{"formula": "Cs5CuBi2", "sg": "R-3m, rhombohedral", "xc": "DSH", "computed maximum bandgap in the neighbourhood of the Fermi energy [eV]": 1.380, "computed HOMO-LUMO energy gap ΔE_HL [eV]": 1.380}
{"formula": "Ca5MnSe6", "sg": "C2/m, monoclinic", "case": "Sb incorporated on the Se sublattice (Sb_Se) (site 2 of 2), 1 of 18 replaced", "xc": "PBEsol", "total magnetic moment per cell [Bohr magnetons]": 14, "max. atomic spin moment m_s [Bohr magnetons]": 4.464}
{"formula": "CoAgCu", "sg": "C2/m, monoclinic", "xc": "MACE-MPA-0 (machine-learned potential)", "mean atomic volume [A^3/atom]": 14}
{"formula": "Co3Ni", "sg": "P63/mmc, hexagonal", "xc": "vdW-DF2", "DOS within ~0.4 eV of E_F [states/eV per atom]": 0.920, "spin polarization near E_F [%]": -52.72, "max. atomic spin moment m_s [Bohr magnetons]": 1.600}
{"formula": "Pd5Sn", "sg": "Cmmm, orthorhombic", "case": "neutral Pd vacancy (V_Pd) (site 1 of 3), simulation box of 36 atoms", "xc": "HSE06", "DOS within ~0.4 eV of E_F [states/eV per atom]": 0.405}
{"formula": "LaYP2", "sg": "R-3m, rhombohedral", "case": "Se incorporated on the P sublattice (Se_P), Se doping level: 7.14%", "xc": "optB88-vdW", "DOS within ~0.4 eV of E_F [states/eV per atom]": 0.136}
{"formula": "CsB3H3", "sg": "Fm-3m, cubic", "case": "neutral Cs vacancy (V_Cs), 28-atom supercell, referenced to the pure elements", "xc": "MACE-MPA-0 (machine-learned potential)", "defect formation enthalpy ΔH_f [eV]": 2.7}
{"formula": "NiCu2Al", "sg": "I4/mmm", "case": "(100) surface, 5.3 Å film", "xc": "HSE06", "computed VBM–CBM gap [eV]": 0.0}